La$_2$O$_9$Se$_3$ [Pnma] was studied in the study of doping limits (r2SCAN, against HSE06's band edges), where its n-type doping limit below the CBM equals 1.43 eV and its p-type doping limit above the VBM equals 1.13 eV.
Within the study of doping limits (r2SCAN, against HSE06's band edges), Cd$_2$Cu$_{10}$Hg$_3$S$_{20}$Sn$_5$ [C2] is found to have an n-type doping limit below the CBM of 0.10 eV and a p-type doping limit above the VBM of 0.19 eV.
chalcopyrite MgP$_2$Sn was studied in the study of doping limits (r2SCAN, against HSE06's band edges), where its n-type doping limit below the CBM equals 0.18 eV and its p-type doping limit above the VBM equals 0.65 eV.
Ga$_3$InSb$_4$ [P$\bar{4}$3m] was studied in the study of doping limits (r2SCAN+rVV10, against HSE06's band edges), where its n-type doping limit below the CBM equals -0.45 eV, its p-type doping limit above the VBM equals -0.75 eV and its lower of the n-type and p-type doping limits equals -0.75 eV.
Within the study of doping limits (r2SCAN, against HSE06's band edges), 2H-CuScO2 [P63/mmc] is found to have an n-type doping limit below the CBM of 1.77 eV and a p-type doping limit above the VBM of -0.49 eV.
Within the study of doping limits (r2SCAN, against HSE06's band edges), CaTi(BO3)2 [R-3] is found to have an n-type doping limit below the CBM of -0.23 eV and a p-type doping limit above the VBM of 1.68 eV.
Within the study of doping limits (r2SCAN, against HSE06's band edges), BeCa$_2$N$_2$ [I4/mmm] is found to have an n-type doping limit below the CBM of -1.00 eV and a p-type doping limit above the VBM of -0.30 eV.
rock-salt CaO [Fm-3m] was studied in the study of doping limits (r2SCAN, against HSE06's band edges), where its n-type doping limit below the CBM equals -0.31 eV, its p-type doping limit above the VBM equals -0.06 eV and its lower of the n-type and p-type doping limits equals -0.31 eV.
CuInSe$_4$Zn$_2$ [I$\bar{4}$2m] was studied in the study of doping limits (r2SCAN, against HSE06's band edges), where its n-type doping limit below the CBM equals 0.17 eV, its p-type doping limit above the VBM equals 0.30 eV and its larger of the doping-limit offsets E$_C$ − E$_{lim}$(n) and E$_{lim}$(p) − E$_V$ equals 0.30 eV.
Within the study of doping limits (r2SCAN+rVV10, against HSE06's band edges), AlSiP3 [Pnma] is found to have an n-type doping limit below the CBM of -0.37 eV and a p-type doping limit above the VBM of -0.14 eV.
Within the study of doping limits (r2SCAN+rVV10, against HSE06's band edges), BaP$_8$ [P$\bar{1}$] is found to have an n-type doping limit below the CBM of -0.08 eV and a p-type doping limit above the VBM of -0.38 eV.
AsInTe$_3$ [P2$_1$/m] was studied in the study of doping limits (r2SCAN+rVV10, against HSE06's band edges), where its n-type doping limit below the CBM equals -0.57 eV and its p-type doping limit above the VBM equals 0.21 eV.
C$_3$Ca$_3$Cl$_2$ [Cmcm] was studied in the study of doping limits (r2SCAN, against HSE06's band edges), where its n-type doping limit below the CBM equals -0.65 eV and its p-type doping limit above the VBM equals 0.31 eV.
Ge2SiAs3 [C2/m] was studied in the study of doping limits (r2SCAN+rVV10, against HSE06's band edges), where its n-type doping limit below the CBM equals -0.018 eV.
C$_3$N$_6$Sm$_2$ [C2/m] was studied in the study of doping limits (r2SCAN+rVV10, against HSE06's band edges), where its n-type doping limit below the CBM equals -0.41 eV and its p-type doping limit above the VBM equals 1.04 eV.
Within the study of doping limits (r2SCAN+rVV10, against HSE06's band edges), chalcopyrite As$_2$CdSi is found to have an n-type doping limit below the CBM of 0.12 eV and a p-type doping limit above the VBM of -0.35 eV.
Ag2InBSe4 [I-4] was studied in the study of doping limits (r2SCAN, against HSE06's band edges), where its n-type doping limit below the CBM equals 0.697 eV.
Within the study of doping limits (r2SCAN+rVV10, against HSE06's band edges), InPrTe$_2$ [R$\bar{3}$m] is found to have an n-type doping limit below the CBM of 0.35 eV and a p-type doping limit above the VBM of -0.63 eV.
Within the study of doping limits (r2SCAN, against HSE06's band edges), O$_6$ThTi$_2$ [C2/c] is found to have an n-type doping limit below the CBM of 0.13 eV and a p-type doping limit above the VBM of 1.86 eV.
Within the study of doping limits (r2SCAN, against HSE06's band edges), AlCd$_2$CuS$_4$ [Cm] is found to have an n-type doping limit below the CBM of 0.87 eV, a p-type doping limit above the VBM of 0.16 eV and a lower of the n-type and p-type doping limits of 0.16 eV.
Within the study of doping limits (r2SCAN+rVV10, against HSE06's band edges), Cd$_2$Mg$_2$Se$_3$Te [C2] is found to have an n-type doping limit below the CBM of -0.28 eV, a p-type doping limit above the VBM of 0.16 eV and a lower of the n-type and p-type doping limits of -0.28 eV.
Within the study of doping limits (r2SCAN, against HSE06's band edges), anhydrite (CaSO4) [Cmcm] is found to have an n-type doping limit below the CBM of 2.52 eV and a p-type doping limit above the VBM of 0.48 eV.
Mg2Ti3O8 [P63mc] was studied in the study of doping limits (r2SCAN, against HSE06's band edges), where its n-type doping limit below the CBM equals 0.17 eV and its p-type doping limit above the VBM equals 2.55 eV.
Within the study of doping limits (r2SCAN, against HSE06's band edges), BaGe$_7$P$_{10}$ [P1] is found to have an n-type doping limit below the CBM of 0.03 eV.